Simulation summary

We ran r²SCAN+rVV10 on monoclinic CaAu2Cl8 (C2/c) and found that its per-atom electron population of the occupied Au(5d) states is 9.0, its gold 5d band centre (filled states only, valence band top at zero) is -3.60 eV, its per-atom electron population of the occupied Cl(3p) states is 5.4 and its chlorine 3p band centre (filled states only, valence band top at zero) is -1.73 eV.
We ran r²SCAN+rVV10 on orthorhombic Rb3ClF2 (Immm) and found that its per-atom electron population of the occupied Rb(4p) states is 6.0, its rubidium 4p band centre (filled states only, valence band top at zero) is -7.87 eV, its per-atom electron population of the occupied Cl(3p) states is 5.8, its chlorine 3p band centre (filled states only, valence band top at zero) is -0.38 eV, its per-atom electron population of the occupied F(2p) states is 5.9 and its fluorine 2p band centre (filled states only, valence band top at zero) is -0.62 eV.
We ran r²SCAN+U on orthorhombic K2LiPuCl5 (Cmc21) and found that its per-atom electron population of the occupied Cl(3p) states is 5.6 and its chlorine 3p band centre (filled states only, valence band top at zero) is -5.65 eV.
When monoclinic Rb3Ce2HfSe6 (C2/m) is calculated with r²SCAN+rVV10, the per-atom electron population of the occupied Se(4p) states is 4.8 and the E_F-referenced center of mass of the occupied Se 4p partial DOS is -3.90 eV.
We ran r²SCAN+U on monoclinic BaFePoO6 (C2) and found that its per-atom electron population of the occupied O(2p) states is 5.0 and its oxygen 2p band centre (filled states only, valence band top at zero) is -2.47 eV.
When Rb2KAgCl4 (Cmcm) is calculated with r²SCAN+rVV10, the per-atom electron population of the occupied Cl(3p) states is 5.7 and the chlorine 3p band centre (filled states only, valence band top at zero) is -1.41 eV.
When orthorhombic Tl2PbNiF6 (Pmmn) is calculated with r²SCAN+U, the per-atom electron population of the occupied Tl(6s) states is 1.9, the thallium 6s band centre (filled states only, valence band top at zero) is -2.65 eV, the per-atom electron population of the occupied Tl(6p) states is 0.5, the thallium 6p band centre (filled states only, valence band top at zero) is -3.33 eV, the per-atom electron population of the occupied Pb(6s) states is 1.8 and the lead 6s band centre (filled states only, valence band top at zero) is -4.89 eV.
We ran r2SCAN on tetragonal Sc3Ge (P42/n) and found that its per-atom electron population of the occupied Sc(3d) states is 1.8, its E_F-referenced center of mass of the occupied Sc 3d partial DOS is -1.19 eV, its per-atom electron population of the occupied Ge(4s) states is 1.4, its E_F-referenced center of mass of the occupied Ge 4s partial DOS is -8.71 eV, its per-atom electron population of the occupied Ge(4p) states is 3.5 and its E_F-referenced center of mass of the occupied Ge 4p partial DOS is -2.51 eV.
When Zn3GaAl (C2/m) is calculated with r2SCAN, the per-atom electron population of the occupied Al(3p) states is 2.8 and the E_F-referenced center of mass of the occupied Al 3p partial DOS is -4.06 eV.
When cubic Tm3Ru4Ge13 (Pm-3n) is calculated with r2SCAN, the per-atom electron population of the occupied Ge(4p) states is 2.6 and the E_F-referenced center of mass of the occupied Ge 4p partial DOS is -3.39 eV.
We ran r2SCAN on HfZr2TiN (P4/mmm) and found that its per-atom electron population of the occupied Hf(5d) states is 3.0, its E_F-referenced center of mass of the occupied Hf 5d partial DOS is -1.17 eV, its per-atom electron population of the occupied Zr(4d) states is 3.0, its E_F-referenced center of mass of the occupied Zr 4d partial DOS is -1.73 eV, its per-atom electron population of the occupied Ti(3d) states is 2.6 and its E_F-referenced center of mass of the occupied Ti 3d partial DOS is -1.71 eV.
We ran r2SCAN on orthorhombic IrAu2Zn3 (Cmmm) and found that its per-atom electron population of the occupied Ir(5d) states is 8.5, its E_F-referenced center of mass of the occupied Ir 5d partial DOS is -2.60 eV, its per-atom electron population of the occupied Au(5d) states is 9.8, its E_F-referenced center of mass of the occupied Au 5d partial DOS is -5.27 eV, its per-atom electron population of the occupied Zn(3d) states is 10 and its E_F-referenced center of mass of the occupied Zn 3d partial DOS is -7.68 eV.
When La4YMg3 (P4/mmm) is calculated with r2SCAN, the per-atom electron population of the occupied La(5d) states is 2.7, the E_F-referenced center of mass of the occupied La 5d partial DOS is -1.05 eV, the per-atom electron population of the occupied La(4f) states is 0.1, the E_F-referenced center of mass of the occupied La 4f partial DOS is -0.61 eV, the per-atom electron population of the occupied Y(4d) states is 1.8 and the E_F-referenced center of mass of the occupied Y 4d partial DOS is -0.80 eV.
When Cs3CoCl7 (P21/c) is calculated with r²SCAN+U+rVV10, the per-atom electron population of the occupied Cs(5p) states is 6.0, the cesium 5p band centre (filled states only, valence band top at zero) is -6.19 eV, the per-atom electron population of the occupied Co(3d) states is 7.2, the cobalt 3d band centre (filled states only, valence band top at zero) is -3.79 eV, the per-atom electron population of the occupied Cl(3p) states is 5.5 and the chlorine 3p band centre (filled states only, valence band top at zero) is -1.56 eV.
When Cu10Zn (C2/m) is calculated with r2SCAN, the per-atom electron population of the occupied Cu(3d) states is 9.8, the E_F-referenced center of mass of the occupied Cu 3d partial DOS is -3.08 eV, the per-atom electron population of the occupied Zn(3d) states is 10 and the E_F-referenced center of mass of the occupied Zn 3d partial DOS is -7.74 eV.
When orthorhombic LiLa4RhO8 (Cmmm) is calculated with r2SCAN, the per-atom electron population of the occupied La(5d) states is 1.2, the lanthanum 5d band centre (filled states only, valence band top at zero) is -2.78 eV, the per-atom electron population of the occupied La(4f) states is 0.2, the lanthanum 4f band centre (filled states only, valence band top at zero) is -1.83 eV, the per-atom electron population of the occupied Rh(4d) states is 7.2 and the rhodium 4d band centre (filled states only, valence band top at zero) is -3.02 eV.